Computed values

* m-HfO₂(1̄11) with surface hydroxyls present as bridging OH (2.3 nm⁻²) and terminal OH (2.3 nm⁻²), bis(ethylcyclopentadienyl)ruthenium adsorbed on a full inhibitor layer of aniline (bound by aniline + OH* → C6H6N* + H2O; 4.6 per nm²), less one molecule per cell,, 1.31 nm² periodic slab model: transition-state theory on rev-vdW-DF2//r2SCAN+rVV10 (remark: not checked against measurements; with estimated vibrations) Arrhenius activation energy of molecular desorption at 250 °C 0.60 eV, log10 k_des (k_des in s⁻¹) for desorption of the intact molecule at 150 °C 11.1, log10 k_des (k_des in s⁻¹) for desorption of the intact molecule at 250 °C 12.5
* bare (110) face of tungsten, reaction Hf(NMe2)4 → C8H23HfN4* + H* (by C-H scission; Hf(NMe2)4 = tetrakis(dimethylamido)hafnium) at a full inhibitor layer of (dimethylamino)dimethyl(3,3,3-trifluoropropyl)silane (bound by SiMe2(C2H4CF3)(NMe2) → SiC6H13NF3* + CH3*; 1.3 per nm²), less one molecule per cell,, supercell area 1.48 nm², p_gas = 10 Pa: transition-state theory on optB88-vdW//r2SCAN+rVV10 (remark: not checked against measurements; with estimated vibrations) Arrhenius activation energy at 250 °C, relative to the adsorbed state 0.43 eV, common logarithm of the forward reaction rate coefficient (per second, from the adsorbed state) at 250 °C 8.9, log10(k_rev/s⁻¹) at 250 °C 1.5, log10 of the reactive sticking probability at 250 °C 0.0
* clean TiN(100) surface, reaction GaMe3 → C3H8Ga* + H* (by C-H scission, on the surface's metal atoms; GaMe3 = trimethylgallium) at a full inhibitor layer of aniline (bound by aniline → C6H6N* + ½ H2; 4.5 per nm²), supercell area 1.78 nm², p_gas = 10 Pa: transition-state theory on optB88-vdW//r2SCAN+rVV10 (remark: not checked against measurements; from a constrained structure, not a true saddle; with estimated vibrations) Arrhenius activation energy at 250 °C, relative to the adsorbed state 1.95 eV, common logarithm of the forward reaction rate coefficient (per second, from the adsorbed state) at 250 °C -8.8, log10 of the reactive sticking probability at 250 °C -20.8
* 0.50 ML O/Mo(110) in the (2×1) phase (3-fold hollow sites), reaction [C4H9S]* + MoO2Cl2 → Cl* + [C4H9S]MoO2Cl at a full inhibitor layer of butanethiol (bound by BuSH → C4H9S* + ½ H2; 5.0 per nm²), less one molecule per cell,, 1.82 nm² periodic slab model: r2SCAN+rVV10 (remark: not checked against measurements; the reference layer relaxed to a lower form) energy change of reaction from isolated reactants to adsorbed products -0.83 eV
* hydroxylated monoclinic ZrO₂(1̄11) with 4.5 bridging OH nm⁻², bis(acetylacetonato)dioxomolybdenum adsorbed, 1.33 nm² periodic slab model: transition-state theory on rev-vdW-DF2//r2SCAN+rVV10 (remark: not checked against measurements; includes a rearrangement of the surface) Arrhenius activation energy of molecular desorption at 250 °C 1.59 eV, log10 k_des (k_des in s⁻¹) for desorption of the intact molecule at 150 °C 2.2, log10 k_des (k_des in s⁻¹) for desorption of the intact molecule at 250 °C 5.8, log10 k_des (k_des in s⁻¹) for desorption of the intact molecule at 350 °C 8.2, log10 k_des (k_des in s⁻¹) for desorption of the intact molecule at 450 °C 10.0
* methylated amorphous SiO₂ as a model for SiOCH, with 2.8 Si–CH₃ nm⁻² and 1.4 OH nm⁻², reaction Si(NCO)4 → SiC4N4O4(CH3)* (in which the surface's Si-C bond parts, with what it took from the surface in brackets), 1.45 nm² periodic slab model: optB88-vdW//r2SCAN+rVV10 (remark: not checked against measurements; one patch of a glass that a learned potential made; the slab may have a lower form) energy change of reaction from isolated reactants to adsorbed products -1.22 eV
* bare (111) face of copper, reaction [C2H2N3]* + Ru(tmm)(CO)3 → [C2H2N3]Ru(tmm)(CO)2* + CO (Ru(tmm)(CO)3 = tricarbonyl(trimethylenemethane)ruthenium) at a full inhibitor layer of 1,2,4-triazole (bound by triazole → C2H2N3* + ½ H2; 5.4 per nm²), 1.48 nm² periodic slab model: optB88-vdW//r2SCAN+rVV10 (remark: not checked against measurements) energy change of reaction from isolated reactants to adsorbed products -0.05 eV, ΔE_rxn (separated reactants → separated products) 0.26 eV
* bare (0001) face of ruthenium, HfCl4 adsorbed on a full inhibitor layer of benzenethiol (bound by PhSH → C6H5S* + ½ H2; 1.9 per nm²), less one molecule per cell,, 1.57 nm² periodic slab model: optB88-vdW//r2SCAN+rVV10 (remark: not checked against measurements) energy of molecular adsorption, with negative values meaning bound -2.58 eV